First-principles data

* MgRhB in Pnma: r2SCAN phonon-limited resistivity at room temperature along the most conductive direction (r2SCAN) 22.24 micro-ohm cm, ratio of the largest to the smallest principal resistivity calculated with r2SCAN 1.85, Ziman resistivity ρ<sub>e</sub>-ph at T = 77 K (r²SCAN) 3.65 micro-ohm cm, temperature coefficient of resistivity (TCR) due to electron-phonon scattering at room temperature 0.407 % per K, Drude relaxation time at room temperature (r2SCAN) 10.2 fs, Drude plasma frequency calculated with r2SCAN 4.11 eV
* LaPSe<sub>3</sub> in P2<sub>1</sub>/m: r2SCANh theoretical E<sub>g</sub> (direct) 1.98 eV, bandgap calculated with spin–orbit coupling (SOC) 1.95 eV, ρ<sub>calc</sub> 5.44 g/cm³, E<sub>compound</sub> − E<sub>competing</sub> phases 47 meV/atom